{"compound": "MnAu2In", "space_group": "Pmmm, #47", "method": "hybrid DFT (HSE06)", "magnetization M [μB per atom]": 0.00}
{"compound": "Fe2ZnGa", "space_group": "I4/mmm", "method": "hybrid DFT (HSE06)", "magnetization M [μB per atom]": 0.00}
{"compound": "NpN2", "space_group": "Fm-3m, #225", "method": "DFT-PBEsol", "magnetization M [μB per atom]": 0.33}
{"compound": "CrAu3", "space_group": "P63/mmc", "system": "spins parallel", "method": "rMS-RPBEl", "magnetization M [μB per atom]": 1.11}
{"compound": "RhCo2Pt2Al5", "space_group": "P4/mmm", "method": "optB88-vdW", "magnetization M [μB per atom]": 0.07}
{"compound": "MnTiZr6", "space_group": "P-6m2, #187", "method": "DFT-PBEsol", "magnetization M [μB per atom]": 0.49}
{"compound": "Mg2Mn2S3Te", "space_group": "Cm, #8", "system": "spin spiral, turn angle 120°", "method": "LDA+U", "magnetization M [μB per atom]": 0.00}
{"compound": "TiFeSi2", "space_group": "Fm-3m, #225", "system": "same cell size and shape as MnFeSi2", "method": "DFT (r2SCAN)", "magnetization M [μB per atom]": 0.60}
{"compound": "ScPt2Ni", "space_group": "I4/mmm, #139", "method": "HISS", "magnetization M [μB per atom]": 0.33}
{"compound": "AlB2-type CrB2", "space_group": "P6/mmm", "system": "+3% biaxial strain in the (0001) plane, other dimensions held", "method": "LDA (VWN)", "magnetization M [μB per atom]": 0.16}
{"compound": "FeAl", "space_group": "Pm-3m, #221", "method": "r2SCAN+SOC", "magnetization M [μB per atom]": 0.40}
{"compound": "Fe2Co2Cu5Au3", "space_group": "Cm", "method": "hybrid DFT (HSE06)", "magnetization M [μB per atom]": 0.87}
{"compound": "Eu2MgZnAl6", "space_group": "C222", "system": "+3% biaxial strain in the (100) plane, other dimensions held", "method": "DFT (r2SCAN)", "magnetization M [μB per atom]": 1.41}
{"compound": "HfTi2Cr2N5", "space_group": "R3m", "system": "+2.4% biaxial strain in the (0001) plane", "method": "optB86b-vdW", "magnetization M [μB per atom]": 0.52}
{"compound": "Fe5Si", "space_group": "P-62m, #189", "method": "PBEsol+SOC", "magnetization M [μB per atom]": 0.73}
{"compound": "VTe2", "space_group": "R3m, #160", "system": "at a pressure of 0.5 GPa", "method": "rev-vdW-DF2", "magnetization M [μB per atom]": 0.27}
{"compound": "Ti3Cu4", "space_group": "I4/mmm, #139", "system": "uniaxial strain ε = -0.8% along [001]", "method": "DFT-PBEsol", "magnetization M [μB per atom]": 0.05}
{"compound": "MnFePt2Ni2", "space_group": "P2, #3", "method": "DFT-PBEsol", "magnetization M [μB per atom]": 0.00}
{"compound": "Li3CeSb2", "space_group": "P-3m1, #164", "system": "shear strain of +3.6% between the [11-20] and [1-100] directions", "method": "DFT (r2SCAN)", "magnetization M [μB per atom]": 0.17}
{"compound": "CsOsBr6", "space_group": "R-3m, #166", "system": "at a pressure of 4 GPa", "method": "N12-SX", "magnetization M [μB per atom]": 0.37}
{"compound": "Cd2MnPN4", "space_group": "Amm2, #38", "system": "same cell size and shape as Zn2MnPN4", "method": "DFT-PBEsol", "magnetization M [μB per atom]": 0.00}
{"compound": "Ni7Ge", "space_group": "P-6m2", "method": "PBEsol+SOC", "magnetization M [μB per atom]": 0.29}
{"compound": "LiTmS2", "space_group": "R-3m", "method": "DFT (r2SCAN)", "magnetization M [μB per atom]": 0.50}
{"compound": "Li2MnGeSe4", "space_group": "I-42m, #121", "system": "two-up, one-down spin sequence", "method": "DFT (r2SCAN)", "magnetization M [μB per atom]": 0.21}